reaction Ru(CH3C(O)CHC(CH2)O)(acac)2* → Ru(acac)2* + CH3C(O)CHC(CH2)O* on Ru(0001), acac: acetylacetonate by RPBE//rev-vdW-DF2 (remark: this method puts whole depositions too far uphill; close to its periodic image, so may depend on the cell's size) -> ΔrE for separately adsorbed species -0.67 eV
the reaction CC(CF3)O* → CF3CO* + C* on Ir(211) by rev-vdW-DF2 (remark: not checked against measurements) -> ΔrE for separately adsorbed species -0.24 eV